First-principles data

1. SrPd$_3$Ga$_5$ in Cmcm: r2SCAN reflectance (λ = 450 nm) 49 %, reflectance (λ = 550 nm) 58 %, reflectance (λ = 633 nm) 65 %, reflectance (λ = 650 nm) 66 %
2. NbMoGaC in P6$_3$mc: r2SCAN reflectance (λ = 450 nm) 51 %, reflectance (λ = 550 nm) 45 %, reflectance (λ = 633 nm) 46 %, reflectance (λ = 650 nm) 48 %
3. Pd$_3$Bi$_2$S$_2$ in C2/m: r2SCAN reflectance (λ = 450 nm) 50 %, reflectance (λ = 550 nm) 49 %, reflectance (λ = 633 nm) 52 %, reflectance (λ = 650 nm) 53 %
4. Hf$_4$NbRu$_5$ in P4/mmm: r2SCAN reflectance (λ = 450 nm) 50 %, reflectance (λ = 550 nm) 52 %, reflectance (λ = 633 nm) 53 %, reflectance (λ = 650 nm) 53 %
5. tetragonal Co$_{2}$PrB$_{2}$C in I4/mmm, #139: r2SCAN reflectance (λ = 450 nm) 53 %, reflectance (λ = 550 nm) 56 %, reflectance (λ = 633 nm) 56 %, reflectance (λ = 650 nm) 57 %
6. Ca$_2$Au$_3$In$_4$ in Pnma: r2SCAN reflectance (λ = 450 nm) 63 %, reflectance (λ = 550 nm) 60 %, reflectance (λ = 633 nm) 60 %, reflectance (λ = 650 nm) 60 %
7. Ta5Nb2W5 in C2/m: r2SCAN reflectance (λ = 450 nm) 51 %, reflectance (λ = 550 nm) 54 %, reflectance (λ = 633 nm) 56 %, reflectance (λ = 650 nm) 56 %
8. La$_5$GeS$_5$ in C2/m: r2SCAN+rVV10 reflectance (λ = 450 nm) 21 %, reflectance (λ = 550 nm) 19 %, reflectance (λ = 633 nm) 20 %, reflectance (λ = 650 nm) 21 %
9. CaPdPtIn in F-43m: r2SCAN reflectance (λ = 450 nm) 44 %, reflectance (λ = 550 nm) 61 %, reflectance (λ = 633 nm) 72 %, reflectance (λ = 650 nm) 73 %
10. Nb3WMo in C2/m: r2SCAN reflectance (λ = 450 nm) 58 %, reflectance (λ = 550 nm) 58 %, reflectance (λ = 633 nm) 60 %, reflectance (λ = 650 nm) 61 %
11. RbAg$_2$Br$_4$ in P4$_2$/mmc: r2SCAN+rVV10 reflectance (λ = 450 nm) 5 %, reflectance (λ = 550 nm) 5 %, reflectance (λ = 633 nm) 29 %, reflectance (λ = 650 nm) 27 %
12. YNi$_2$Ge in Pnma: r2SCAN reflectance (λ = 450 nm) 46 %, reflectance (λ = 550 nm) 56 %, reflectance (λ = 633 nm) 58 %, reflectance (λ = 650 nm) 58 %
13. Ba$_2$Ni$_5$Ge$_4$ in C2/m: r2SCAN reflectance (λ = 450 nm) 37 %, reflectance (λ = 550 nm) 47 %, reflectance (λ = 633 nm) 50 %, reflectance (λ = 650 nm) 51 %
14. La2AuO4 in Cmce: r2SCAN reflectance (λ = 450 nm) 15 %, reflectance (λ = 550 nm) 13 %, reflectance (λ = 633 nm) 16 %, reflectance (λ = 650 nm) 16 %
15. double perovskite Sr$_2$MgOsO$_6$: r2SCAN reflectance (λ = 450 nm) 26 %, reflectance (λ = 550 nm) 19 %, reflectance (λ = 633 nm) 15 %, reflectance (λ = 650 nm) 15 %
16. HfPd$_2$Au$_4$ in C2/m: r2SCAN reflectance (λ = 450 nm) 49 %, reflectance (λ = 550 nm) 54 %, reflectance (λ = 633 nm) 55 %, reflectance (λ = 650 nm) 55 %